According to r2SCAN+rVV10 shifted to the HSE06 gap, Rb2KAg3Bi2 (R-3m) has a computed E_onset − E_g of 0.26 eV, an absorption threshold for vertical transitions at α = 10 μm⁻¹ of 2.17 eV, a direct absorption coefficient at 589 nm of 7.3 per μm and a theoretical maximum power conversion efficiency of a 0.5 μm thick solar cell from direct absorption of 22.0 %.
At the r2SCAN+rVV10 shifted to the HSE06 gap level, Cs₃CuCl₅ (Ibam) shows a computed E_onset − E_g of 0.05 eV, an absorption threshold for vertical transitions at α = 10 μm⁻¹ of 3.57 eV, a direct absorption coefficient at 589 nm of 0.00 per μm and a theoretical maximum power conversion efficiency of a 0.5 μm thick solar cell from direct absorption of 12.7 %.
According to r2SCAN+rVV10 shifted to the HSE06 gap, Sr₅Ga₂P₆ (Pbam) has a computed E_onset − E_g of 0.80 eV, an absorption threshold for vertical transitions at α = 10 μm⁻¹ of 2.21 eV, a direct absorption coefficient at 589 nm of 7.5 per μm and a theoretical maximum power conversion efficiency of a 0.5 μm thick solar cell from direct absorption of 14.0 %.
According to r2SCAN+rVV10 shifted to the HSE06 gap, NaAgIn₂S₄ (I-4) has a computed E_onset − E_g of 0.10 eV, an absorption threshold for vertical transitions at α = 10 μm⁻¹ of 3.37 eV, a direct absorption coefficient at 589 nm of 0.00 per μm and a theoretical maximum power conversion efficiency of a 0.5 μm thick solar cell from direct absorption of 15.4 %.
According to r2SCAN shifted to the HSE06 gap, SrLaON (P4/mmm) has a computed E_onset − E_g of 0.27 eV, an absorption threshold for vertical transitions at α = 10 μm⁻¹ of 2.11 eV, a direct absorption coefficient at 589 nm of 10 per μm and a theoretical maximum power conversion efficiency of a 0.5 μm thick solar cell from direct absorption of 24.7 %.
At the r2SCAN shifted to the HSE06 gap level, Ba4RhSbO8 (Cmmm) shows a computed E_onset − E_g of 2.13 eV, an absorption threshold for vertical transitions at α = 10 μm⁻¹ of 4.45 eV, a direct absorption coefficient at 589 nm of 0.00 per μm and a theoretical maximum power conversion efficiency of a 0.5 μm thick solar cell from direct absorption of 2.4 %.
According to r2SCAN+rVV10 shifted to the HSE06 gap, As2S5 (C2/c) has a computed E_onset − E_g of 0.11 eV, an absorption threshold for vertical transitions at α = 10 μm⁻¹ of 2.42 eV, a direct absorption coefficient at 589 nm of 0.00 per μm and a theoretical maximum power conversion efficiency of a 0.5 μm thick solar cell from direct absorption of 15.6 %.
According to r2SCAN shifted to the HSE06 gap, Eu₂Te₄O₁₁ (C2/c) has a computed E_onset − E_g of 0.01 eV, an absorption threshold for vertical transitions at α = 10 μm⁻¹ of 2.71 eV, a direct absorption coefficient at 589 nm of 0.00 per μm and a theoretical maximum power conversion efficiency of a 0.5 μm thick solar cell from direct absorption of 10.2 %.
At the r2SCAN shifted to the HSE06 gap level, LaSe₂F (P-1) shows a computed E_onset − E_g of 0.38 eV, an absorption threshold for vertical transitions at α = 10 μm⁻¹ of 3.23 eV, a direct absorption coefficient at 589 nm of 0.41 per μm and a theoretical maximum power conversion efficiency of a 0.5 μm thick solar cell from direct absorption of 15.9 %.
According to r2SCAN+U shifted to the HSE06 gap, GaV₃O₈ (Cm) has a computed E_onset − E_g of 0.13 eV, an absorption threshold for vertical transitions at α = 10 μm⁻¹ of 2.22 eV, a direct absorption coefficient at 589 nm of 5.0 per μm and a theoretical maximum power conversion efficiency of a 0.5 μm thick solar cell from direct absorption of 22.0 %.
At the r2SCAN shifted to the HSE06 gap level, BiRhO3 (R3c) shows a computed E_onset − E_g of 0.44 eV, an absorption threshold for vertical transitions at α = 10 μm⁻¹ of 2.56 eV, a direct absorption coefficient at 589 nm of 0.00 per μm and a theoretical maximum power conversion efficiency of a 0.5 μm thick solar cell from direct absorption of 11.4 %.
At the r2SCAN+rVV10 shifted to the HSE06 gap level, KAcPo₂ (R-3m) shows a computed E_onset − E_g of 0.39 eV, an absorption threshold for vertical transitions at α = 10 μm⁻¹ of 2.71 eV, a direct absorption coefficient at 589 nm of 0.00 per μm and a theoretical maximum power conversion efficiency of a 0.5 μm thick solar cell from direct absorption of 8.8 %.